| crystal | case | theory | remark | binding energy of the Ir 4f7/2 photoemission line (zero at the Fermi level, calibrated using one measured line) [eV] | ΔBE(Ir 4f7/2) vs. the substrate peak [eV] |
|---|---|---|---|---|---|
| bare Ir(111) | surface Ir atom (bonded to 9 Ir, and to Cu of the adsorbate; level with the adsorbate-free surface's top heavy atom; one of 3 alike) beside the adsorbed product of the step Cu(acac)2 → Cu(acac)* + acac*, coverage 0.98 per nm² | RPBE ΔSCF on r²SCAN+rVV10 geometries | its lab check passed, but had no case like this; the product may have lower forms | 60.37 | -0.44 |